First-principles data

| Crystal | Space group | System | Theory | Result |
|---|---|---|---|---|
| Mo3Be | Pm-3n | (100) surface | r2SCAN | work function 4.19 eV |
| MgAlH$_{5}$ | C2/c | - | r2SCAN | theoretical density 1.42 g/cm³; energy above the convex hull of competing phases 19 meV/atom; atomization energy per atom 2.56 eV atom⁻¹ |